When the etch step *In + *OH + HCl(g) → *In-Cl + H2O(g) (HCl turning OH into H2O, with its Cl going to In; once the site has reacted with 1 HCl) on bare amorphous InGaZnO4 (1.16 nm² cell) is calculated with HSE06-D3(BJ)//r2SCAN+rVV10 (remark: not checked against measurements; one patch of a glass that a learned potential made; the reference surface relaxed to a lower form), the adsorption energy of the unreacted molecule (negative = exothermic) is -0.63 eV.